w-AlN(0001) capacitor (Al(111) electrodes, shorted, V = 0), 8 cation planes thick, fcc Al strained to fit the film, abrupt single-domain model, polarized from bottom to top, with one N vacancy in the outermost layer at the bottom interface, one per 58 Å², neutral cell, planes counted from the interface that the polarization points away from; r²SCAN+rVV10 (remark: not checked against measurements; an electrode reconstructed); band shift due to the defect at cation plane 1, relative to E_F -0.41 eV; band shift due to the defect at cation plane 2, relative to E_F -0.17 eV; band shift due to the defect at cation plane 3, relative to E_F -0.13 eV; band shift due to the defect at cation plane 4, relative to E_F -0.10 eV; band shift due to the defect at cation plane 5, relative to E_F -0.08 eV; band shift due to the defect at cation plane 6, relative to E_F -0.06 eV
β-Ga2O3, Ge substituting for Ga adjacent to Be substituting for Ga, charge +1, spin 1/2, on the Ga site with 4 O at a mean 1.84 Å and the Ga site with 4 O at a mean 1.84 Å, about C1 symmetry, nucleus: Ge with 4 O at 1.76 to 1.78 Å, part of the defect, 3.35 Å from the atom with the most spin; PBEsol on HSE06 geometries (remark: the isotropic part lacks core polarization); ⁷³Ge isotropic HF parameter a 0.48 MHz; anisotropic ⁷³Ge hyperfine coupling constant b (A∥ = a + 2b) -0.04 MHz
gas-phase reaction GaMe2(GeH3) → GaMe2 + GeH3; a collision-limit estimate on CCSD(T)//PBE0-D3(BJ) (remark: not checked against measurements); common logarithm of an upper bound on the high-pressure-limit rate constant in s⁻¹ at 200 °C -14.3; common logarithm of an upper bound on the high-pressure-limit rate constant in s⁻¹ at 300 °C -8.8; common logarithm of an upper bound on the high-pressure-limit rate constant in s⁻¹ at 400 °C -4.9
amorphous In-Zn oxide (In:Zn = 1:1), Zn atom (bonded to 4 O; 3.58 Å from the defect) at an O vacancy (charge +2; the missing O was bonded to 1 In and 2 Zn; nearest metals Zn at 2.0 Å, In at 2.1 Å, Zn at 2.4 Å, Zn at 3.4 Å and Zn at 3.4 Å); LAK on r²SCAN geometries (remark: such values missed their lab check; a learned potential made the glass; includes a lasting rearrangement of the glass); zinc-67 quadrupolar coupling C_Q 22.6 MHz
bilayer of GaSe-type Ga2SSe (S-Ga-Ga-Se from the bottom) in AbbA AccA stacking, sites lettered from the bottom, anions in capitals; HSE06-D3(BJ) on r²SCAN+rVV10 geometries (remark: not checked against measurements; sensitive to the layer spacing, which this method didn't relax); energy relative to AbbA BaaB stacking 94.91 meV per unit cell
Ta (P42/mnm, #136), solute Ir atoms; optB86b-vdW on r²SCAN geometries (remark: the same calculation in r2SCAN missed its lab check); activation energy for interstitial diffusion at equilibrium, referenced to the most stable site 4.35 eV
third intermediate in the aqueous cleavage of the Si-Si bond of SiF2-Si on an edge of a ten-atom cage cut from silicon and capped with H, as on a (100) face (a cluster model of silicon) by NH2O⁻, 3 further explicit waters, etchant at 1 mol/L, associative path; at this point: adduct; B3LYP-D4/C-PCM; distance between the central Si and the leaving Si 2.482 Å
O diffusion along the coincidence interface of Cu(111) with N-terminated wurtzite AlN(000-1), matched at 13:9 surface cells, rotated by 13.9°, AlN strained by -2.2% and -2.2%; RPBE (remark: the same calculation in r2SCAN missed its lab check; an idealized interface; some host atoms leave their sites in the lowest form; the cell's two interfaces act on each other across the thin layer); interstitial oxygen energy relative to the most stable oxygen state there 0.09 eV
extra Ge atom in porous organosilicate glass (SiCOH) with two methyl groups to three Si, charge +1, Fermi level at mid-gap, mean over cells' lowest sites; r²SCAN+rVV10 on r²SCAN geometries (remark: not checked against measurements; the glass is a bond-switching model); E_sol vs. bulk Ge 3.21 eV; solution energy referenced to the isolated Ge atom -0.85 eV
Al3Pt2 (P-3m1, #164), freestanding [10-10]-oriented nanowire, 0.75 nm in diameter,, 20 atoms per repeat, as Al12Pt8; RPBE on rescaled r²SCAN geometries (remark: this method missed its lab check on elements' work functions; partly reconstructed from the ideal cut; a lower structure may have been missed; counted from a Fermi level inside its gap); Φ 4.27 eV
reaction SiH4* + Cl* → SiH3* + HCl* on Si-terminated MnP-type RhSi(011) (axes b < a < c) precovered with 8.8 Cl per nm², 1.58 nm² cell; harmonic transition-state theory on optB88-vdW//rev-vdW-DF2 (remark: the same calculation in rev-vdW-DF2 missed its lab check on clean surfaces' barriers; DFT didn't follow the whole path); log10(k_f/s⁻¹) at 200 °C, per site at unit coverages -1.3; log10(k_f/s⁻¹) at 300 °C, per site at unit coverages 0.8; log10(k_f/s⁻¹) at 400 °C, per site at unit coverages 2.3; log₁₀(k_−1/s⁻¹), reverse step, per site with θ = 1 for each reacting adsorbate, T = 300 °C 1.2
a-Ga-Zn-O (cation ratio Ga:Zn = 1:5), Zn atom (with a share of the trapped electrons; neighbours O at 1.92 and 2.05 Å; nearest metal Zn at 2.41 Å; 1.84 Å from the defect) at an O vacancy holding one H (charge -1; as H on metal; the missing O was bonded to 4 Zn; nearest metals Zn at 1.6 Å, Zn at 1.8 Å, Zn at 1.8 Å, Zn at 2.5 Å and Zn at 3.4 Å); r²SCAN (remark: not checked against measurements; a learned potential made the glass; metals trap two of the electrons, and in HSE06 such forms are almost never as stable as charge +1; without the cell's charged background, about 0.2 eV higher per unit of positive charge; with the core hole its sign may differ); initial-state Zn 1s binding energy relative to the average for zinc in the defect-free film 0.85 eV; defect-induced initial-state shift in the Zn 1s binding energy of the same atom 0.81 eV
α-Al2O3 (R-3c), Ca on Al's site, charge +1, spin 1, about C1 symmetry, nucleus: Ca with 6 O at 2.08 to 2.29 Å, part of the defect, 4.08 Å from the atom with the most spin; r²SCAN on HSE06 geometries (remark: the isotropic part lacks core polarization); isotropic hyperfine coupling constant a_iso of ⁴³Ca -9.55 MHz; anisotropic ⁴³Ca hyperfine constant b (A∥ = a + 2b) 1.86 MHz
hexagonal GaN, F substituting for N adjacent to Be substituting for Ga, in its lowest form at each charge; HSE06 (remark: not checked against measurements); (+1/−1) transition level above the valence band 3.08 eV; dε(+1/-1)/dP, referenced to the VBM -2 meV/GPa; pressure derivative of the (+1/-1) level depth below the conduction-band minimum 41 meV/GPa
bare (0001)-oriented rhenium surface, ordered monolayer of the carboxylic acid C11H5F17O2 (R-COOH → RCOO* + ½ H2, R = 1H,1H,2H,2H-perfluorodecyl), 3.81 molecules per nm², 1 per cell; optB88-vdW on rev-vdW-DF2 geometries (remark: not checked against measurements; noisy by about 0.05 eV); bare-substrate work function 5.26 eV
a free-standing (001) film of 6 cation layers cut from polar orthorhombic (Pca21) Hf0.5Zr0.5O2, polar axis c, Hf and Zr in alternate planes, 1×2 cell, with 2 × (OH⁻ added on the positive face and H⁺ added on the negative face), doped with 1 Mg for Hf and 1 O vacancy per 53 Å² cell, dopants in the outermost cation layer at the polarization's negative face; PBEsol on r²SCAN+rVV10 geometries (remark: not checked against measurements; includes a lasting rearrangement of the host; sensitive to the arrangement of H); vacuum-level step change ΔΔE_vac (doped minus undoped, positive minus negative side of the polarisation) 0.06 eV
amorphous InGaZnO_x (In/Ga/Zn molar ratio 1/2/1), O atom (bonded to 2 Ga and 1 Zn; to 2 Ga and 2 Zn without the defect; 2.82 Å from the defect) at an O vacancy (charge +2; the missing O was bonded to 2 Ga and 1 Zn; nearest metals Ga at 2.5 Å, Zn at 2.7 Å, Ga at 2.7 Å, Ga at 2.9 Å and Ga at 3.1 Å); r²SCAN (remark: not checked against measurements; a learned potential made the glass; without the cell's charged background, about 0.2 eV higher per unit of positive charge; with the core hole its sign may differ); initial-state O 1s binding energy relative to the average for oxygen in the defect-free film 0.54 eV; defect-induced initial-state shift in the O 1s binding energy of the same atom 0.21 eV
an extra La atom in amorphous TaB2, relaxed from the largest voids, mean over sites; r²SCAN (remark: a learned potential made the glass); Bader charge of La at rest 1.28 e; atoms-in-molecules (AIM) volume of La at its stable site 17.5 Å³; on-site magnetic moment of lanthanum in its relaxed configuration 0 μ_B; distance from La to its nearest neighbor at rest 2.52 Å
AsIn (F-43m, #216), substitutional C on the As sublattice at an anti-phase boundary on (110), after sliding sideways from the ideal structure, charge -1; PBEsol on r²SCAN geometries (remark: not checked against measurements; the reference site may not be converged); segregation energy at the site closest to the fault plane (negative = bound) -0.088 eV; segregation energy to the near-fault site favored by r2SCAN, though not by this method, with negative values indicating binding -0.057 eV
amorphous-state ZrF4, reaction ZrH* + F* + H2(g) → ZrH2* + HF(g) at a top Zr atom (originally bonded to 6 F), 1.39 nm² cell; rev-vdW-DF2//r²SCAN+rVV10 (remark: not checked against measurements; one site of one small amorphous model); ΔE_uptake of the ligand 2.11 eV
unsupported (100) thin film of fluorite-structured CeO2 (Fm-3m) with 6 cation layers, at +2% biaxial strain, bare; r²SCAN+rVV10 (remark: not checked against measurements); in-plane normal stress of the equally strained bulk along the 5.54 Å lattice vector (positive in tension) 7.78 GPa; in-plane stress σ orthogonal to the 5.54 Å cell vector (bulk reference at the same strain, + tensile, − compressive) 7.78 GPa; magnitude of the in-plane shearing stress parallel to the cell's 5.54 Å side in a bulk crystal under identical strain 0.00 GPa; surface excess stress parallel to the cell edge of length 5.54 Å (positive values indicate tension) 0.46 N/m; τ_⊥ (surface stress normal to the 5.54 Å cell edge, tension positive) 0.46 N/m; magnitude of the surface shear stress along the 5.54 Å cell edge 4.10 N/m
gaseous SiBr(NMe2)2, name: bromobis(dimethylamido)silicon; binary-encounter-Bethe (BEB) theory on G0W0 levels//ωB97X-D3(BJ) (remark: not checked against measurements); Maxwell-averaged electron ionisation rate coefficient ⟨σv⟩ at T_e = 2 eV 1e-15 m³/s; Maxwell-averaged electron ionisation rate coefficient ⟨σv⟩ at T_e = 3 eV 6.9e-15 m³/s; Maxwell-averaged electron ionisation rate coefficient ⟨σv⟩ at T_e = 5 eV 3.9e-14 m³/s; Maxwell-averaged electron ionisation rate coefficient ⟨σv⟩ at T_e = 10 eV 1.9e-13 m³/s
a parallel bilayer of GaSe-type AlS on GaS in AbbA CaaC stacking, sites lettered from the bottom, anions in capitals, strained to a common lattice; rev-vdW-DF2 (remark: not checked against measurements); valence-band maximum (VBM) vs. vacuum above the slab -6.160 eV; conduction band edge with respect to the vacuum level above the slab -4.328 eV
amorphous InGaZnO4 generated with a cooling rate of 3 K/ps, In atom (with a share of the trapped electrons; neighbours O at 2.17, 2.19, 2.23, 2.38 and 2.50 Å; nearest metal In at 2.86 Å; 1.93 Å from the defect) at an O vacancy holding one H (charge -1; as H on metal; the missing O was bonded to 2 In and 1 Zn; nearest metals In at 1.8 Å, In at 1.9 Å, Zn at 2.2 Å, Ga at 3.3 Å and Zn at 3.5 Å); r²SCAN (remark: not checked against measurements; a learned potential made the glass; it may ionize in a larger cell; metals trap two of the electrons, and in HSE06 such forms are almost never as stable as charge +1; without the cell's charged background, about 0.2 eV higher per unit of positive charge; with the core hole its sign may differ); initial-state In 1s binding energy relative to the average for indium in the defect-free film 0.14 eV; defect-induced initial-state shift in the In 1s binding energy of the same atom 0.33 eV